First-principles data

| Formula | Space group | Functional | Principal EFG component V_zz at the S site [×10²¹ V/m²] | (V_xx − V_yy)/V_zz at the S site | S quadrupolar coupling magnitude [MHz] | Highest NQR transition frequency for S [MHz] |
|---|---|---|---|---|---|---|
| C23H16S | #2 | r²SCAN+rVV10 | -18.8 | 0.99 | 31.6 | 18.2 |